First-principles data

PBEsol predicts that YCo2AlC (Cmcm) has a formation energy from the elements of -0.4 eV/atom.

PBEsol predicts that Ta4Nb4HfTiC10 (P2/m) has a formation energy from the elements of -0.7 eV/atom.

vdW-DF-cx predicts that SnGe3SSe3 (Pm) (remark: doubtful: it includes the strain energy of another functional's geometry) has a formation energy from the elements of -0.3 eV/atom.

PET-MAD-S 1.6 (machine-learned potential) predicts that MgZn3Cd6S2Te8 (P1) has a formation energy from the elements of -0.7 eV/atom.

PET-OMat-S (machine-learned potential) predicts that W5Mo4 (I4/mmm) has a formation energy from the elements of 0.0 eV/atom.

HSE06 gives Ca4O3F2 (C2/m) a formation energy from the elements of -3.3 eV/atom.

PBEsol gives Ca3MgB16 (Pm) a formation energy from the elements of -0.3 eV/atom.

r2SCAN+D3(BJ) predicts that a two-dimensional crystal of HfNAt (Pmmn) (1 layer thick) has a formation energy from the elements of -1.6 eV/atom.

PET-OMat-S (machine-learned potential) predicts that RuPd5Pt3 (Imm2) has a formation energy from the elements of 0.0 eV/atom.

LDA predicts that TiCuAgF8 (P3m1) (remark: doubtful: it includes the strain energy of another functional's geometry) has a formation energy from the elements of -2.3 eV/atom.

rev-vdW-DF2 predicts that Ge2Bi3SbTe8 (Pm) has a formation energy from the elements of -0.2 eV/atom.

r²SCAN gives Al5B2N7 (R3m) a formation energy from the elements of -1.3 eV/atom.